At the DD-RSH-CAM level, orthorhombic silicon disulfide (+1.5% axial strain in the [100] direction) shows a theoretical Eg^dir of 5.668 eV.